First-principles data

A neutral In interstitial in In7AlN8 (Cm) (32-atom cell, from the pure elements) was studied in r2SCAN+D3(BJ) (remark: doubtful: it includes the strain energy of another functional's geometry), where its formation energy equals 6.43 eV. Within MS2, LaO (F-43m) (remark: doubtful) is found to have a DOS near E$_{F}$ (about ±0.4 eV) of 1.280 states/eV per atom. Within PBE, Ga$_{Si}$ (site 1 of 11) in Ge$_{3}$Si$_{11}$ (R3m) (1 in 33) (remark: doubtful) is found to have a calculated widest DOS gap near the Fermi level E$_{F}$ of 0.375 eV and a calculated gap between the highest occupied and lowest unoccupied levels of 0.000 eV. Within PBE, Ge$_{Al}$ (site 1 of 2) in AlGa$_{2}$N$_{3}$ (R3) (1 in 4) is found to have a length of lattice vector a of 5.557 angstrom, a lattice constant c of 15.71 angstrom, an average distance from the dopant site to its 4 nearest neighbors of 1.950 angstrom and a lattice volume change on a per-atom basis of 2.518 %. Within PBEsol, the (100) surface of TaVO$_{4}$ (I$\bar{4}$m2) (3.9 Å film) is found to have a valence band maximum below the vacuum level of 4.61 eV. Within PBEsol, Al$_{4}$Ti (C2/m) is found to have a DOS near E$_{F}$ (about ±0.4 eV) of 0.602 states/eV per atom. A neutral Sn vacancy (next to 4 Al, 1 Ga and 4 Mn) in Mn2GaAlSn2 (P4mm) (24-atom cell, from the pure elements) was studied in SevenNet-l3i5 (machine-learned potential), where its formation energy equals 1.55 eV. Within LDA, the (110) surface of gamma-copper monobromide (F$\bar{4}$3m) (6.1 Å film) is found to have a calculated smallest valence-to-conduction band gap at the same k-point of 1.485 eV. Measurements on bulk CuBr (zinc blende, F-43m) find a band gap of 3.05 eV (298 K). Within PBEsol+D3(BJ), the (11-20) surface of ZnSiN2 (R3m) (9.3 Å film) (remark: doubtful: it includes the strain energy of another functional's geometry) is found to have a surface energy per unit area of 1.81 J/m^2. Within r²SCAN, Te$_{i}^{0}$ in chalcopyrite copper gallium ditelluride (I$\bar{4}$2d) (32-atom cell, from the pure elements) (remark: doubtful: it includes the strain energy of another functional's geometry) is found to have a formation energy of 2.21 eV. A (110)-oriented film of GaN (gallium mononitride) (about 8 Å thick, with Al for the outermost Ga) was studied in HSE06@PBE, where its E$_{vac}$ − E$_{CBM}$ equals 3.28 eV. NbSi$_{3}$C$_{4}$ (R3m) was studied in PBEsol, where its calculated electronic band gap equals 0.00 eV.